Computed values

Crystal & Space group & Method & Bulk modulus [GPa] \\
\hline
Fe5Ga3 & Cmmm, No. 65 & r2SCAN meta-GGA & 145 \\
Na3CuGeSi3 & Pmn2_1, No. 31 & r2SCAN meta-GGA & 36 \\
Sc2Hf14Ga5C10Br & P6_3/mmc, No. 194 & r2SCAN meta-GGA & 155 \\
WB6O12 & R-3, No. 148 & DFT (PBEsol) & 38 \\
Li2CuN & P-3m1, No. 164 & r2SCAN meta-GGA & 80 \\
LiTaSiO5 & P2_1/c, No. 14 & r2SCAN meta-GGA & 135 \\
LiGeSeS & P2_1/c, No. 14 & r²SCAN+D4 & 26 \\
ScTi3N2 & P6_3/mmc, No. 194 & r2SCAN meta-GGA & 170 \\